Simulation summary

| Crystal | Case | Method | Remark | Result |
|---|---|---|---|---|
| an isolated pair of neutral Ar and Zr atoms | lowest electronic state found, relative to the separate atoms | scalar-relativistic PBE0 | not checked against measurements | pair interaction energy at an interatomic distance of 1.2 Å 60.67 eV; pair interaction energy at an interatomic distance of 1.3 Å 41.51 eV; pair interaction energy at an interatomic distance of 1.4 Å 28.71 eV; pair interaction energy at an interatomic distance of 1.5 Å 19.94 eV; pair interaction energy at an interatomic distance of 1.6 Å 13.81 eV; pair interaction energy at an interatomic distance of 1.8 Å 6.442 eV |
| isolated neutral Cs–Tl diatomic system | ΔE = E_pair − ΣE_atom, lowest electronic state identified | scalar-relativistic LDA | not checked against measurements | pair interaction energy at an interatomic distance of 0.4 Å 9303.1 eV; pair interaction energy at an interatomic distance of 0.45 Å 6534.1 eV; pair interaction energy at an interatomic distance of 0.5 Å 4748.8 eV; pair interaction energy at an interatomic distance of 0.6 Å 2654.0 eV; pair interaction energy at an interatomic distance of 0.7 Å 1542.8 eV; pair interaction energy at an interatomic distance of 0.8 Å 944.3 eV |
| isolated neutral Kr–Lu diatomic system | ΔE = E_pair − ΣE_atom, lowest electronic state identified | scalar-relativistic Hartree-Fock | not checked against measurements | pair interaction energy at an interatomic distance of 3.75 Å 0.114 eV |
| isolated neutral Ag–Ta diatomic system | ΔE = E_pair − ΣE_atom, lowest electronic state identified | scalar-relativistic LDA | not checked against measurements | pair interaction energy at an interatomic distance of 0.9 Å 394.3 eV; pair interaction energy at an interatomic distance of 1 Å 239.6 eV |
| isolated neutral S–Sr diatomic system | ΔE = E_pair − ΣE_atom, lowest electronic state identified | scalar-relativistic MP2 | not checked against measurements | pair interaction energy at an interatomic distance of 0.5 Å 1195.4 eV; pair interaction energy at an interatomic distance of 0.6 Å 677.7 eV; pair interaction energy at an interatomic distance of 0.7 Å 422.2 eV; pair interaction energy at an interatomic distance of 0.8 Å 278.3 eV; pair interaction energy at an interatomic distance of 0.9 Å 186.6 eV; pair interaction energy at an interatomic distance of 1 Å 124.7 eV |
| an isolated pair of neutral B and Bi atoms | lowest electronic state found, relative to the separate atoms | scalar-relativistic PBE0 | not checked against measurements | pair interaction energy at an interatomic distance of 0.5 Å 709.1 eV; pair interaction energy at an interatomic distance of 0.6 Å 406.3 eV; pair interaction energy at an interatomic distance of 0.7 Å 240.0 eV |
| isolated neutral C–Sn diatomic system | ΔE = E_pair − ΣE_atom, lowest electronic state identified | scalar-relativistic r2SCAN | not checked against measurements | pair interaction energy at an interatomic distance of 1.6 Å -0.276 eV; pair interaction energy at an interatomic distance of 1.8 Å -2.776 eV |
| isolated neutral As–Mo diatomic system | ΔE = E_pair − ΣE_atom, lowest electronic state identified | scalar-relativistic LDA | not checked against measurements | pair interaction energy at an interatomic distance of 0.3 Å 8723.2 eV; pair interaction energy at an interatomic distance of 0.35 Å 5847.9 eV; pair interaction energy at an interatomic distance of 0.4 Å 4050.4 eV; pair interaction energy at an interatomic distance of 0.45 Å 2923.4 eV; pair interaction energy at an interatomic distance of 0.5 Å 2140.3 eV; pair interaction energy at an interatomic distance of 0.6 Å 1126.0 eV |
| isolated neutral Sr–Hf diatomic system | ΔE = E_pair − ΣE_atom, lowest electronic state identified | scalar-relativistic Hartree-Fock | not checked against measurements; lacks spin-orbit coupling, which matters here | pair interaction energy at an interatomic distance of 1.1 Å 151.8 eV; pair interaction energy at an interatomic distance of 1.2 Å 101.5 eV; pair interaction energy at an interatomic distance of 1.3 Å 68.94 eV; pair interaction energy at an interatomic distance of 1.4 Å 47.64 eV; pair interaction energy at an interatomic distance of 1.5 Å 33.36 eV; pair interaction energy at an interatomic distance of 1.6 Å 23.63 eV |
| isolated neutral Cr–Rh diatomic system | ΔE = E_pair − ΣE_atom, lowest electronic state identified | scalar-relativistic r2SCAN | not checked against measurements | pair interaction energy at an interatomic distance of 1.2 Å 36.09 eV; pair interaction energy at an interatomic distance of 1.3 Å 20.18 eV; pair interaction energy at an interatomic distance of 1.4 Å 10.75 eV; pair interaction energy at an interatomic distance of 1.5 Å 5.288 eV; pair interaction energy at an interatomic distance of 1.6 Å 1.997 eV; pair interaction energy at an interatomic distance of 1.8 Å -0.954 eV |
| an isolated pair of neutral B and Mo atoms | lowest electronic state found, relative to the separate atoms | scalar-relativistic MP2 | not checked against measurements | pair interaction energy at an interatomic distance of 0.4 Å 864.3 eV; pair interaction energy at an interatomic distance of 0.45 Å 623.9 eV; pair interaction energy at an interatomic distance of 0.5 Å 461.8 eV; pair interaction energy at an interatomic distance of 0.6 Å 267.6 eV; pair interaction energy at an interatomic distance of 0.7 Å 159.8 eV; pair interaction energy at an interatomic distance of 0.8 Å 95.12 eV |
| isolated neutral In–Os diatomic system | ΔE = E_pair − ΣE_atom, lowest electronic state identified | scalar-relativistic ωB97M-V | not checked against measurements | pair interaction energy at an interatomic distance of 0.9 Å 452.1 eV; pair interaction energy at an interatomic distance of 1 Å 284.2 eV |